{"compound": "Ti3PtSi4", "space_group": "Pm, No. 6", "system": "+0.75% axial strain in the [001] direction", "method": "r2SCAN meta-GGA", "N(E) within ~0.2 eV of E_F [states/eV per atom]": 0.554, "strain-induced change in total energy [meV atom⁻¹]": 0.170, "axial stress under uniaxial loading (tensile positive) [GPa]": 0.600}